* Cd5S2SeTe2 (space group I-4m2), +2.4% uniaxial strain along [001]: HSE06+D3(BJ) calculated electronic band gap 1.15 eV
* hexagonal sodium bismuthide (space group P63/mmc, No. 194): PBEsol K0 18 GPa
* sodium disulfide (space group P63/mmc, No. 194), P = 6 GPa: PBE calculated lowest direct band-gap energy E_dir 1.393 eV
* GeSi3O8 (space group C2, No. 5), -1.5% uniaxial deformation along [010]: optB88-vdW effective mass of electrons 0.57 m_0